DFT results

crystal  space group  system  method  result
ordered MgSn0.5Si0.5As2  I-4, tetragonal  V_{Si}, in the growth limit that most favours this defect  r²SCAN+rVV10 with HSE06 band edges  defect formation energy ΔH_D,q (q = +2, E_F = E_V) 1.47 eV; defect formation energy ΔH_D,q (q = +1, E_F = E_V) 1.60 eV; defect formation energy ΔH_D,q (q = 0, E_F = E_V) 1.88 eV; defect formation energy ΔH_D,q (q = -1, E_F = E_V) 3.50 eV; defect formation energy ΔH_D,q (q = -2, E_F = E_V) 4.85 eV; defect formation energy ΔH_D,q (q = -4, E_F = E_V) 8.93 eV
Ba2SrO3  Immm, orthorhombic  (001) surface, half a layer of SrO termination above O, from the bulk band edges  r²SCAN  CBM depth below vacuum 0.90 eV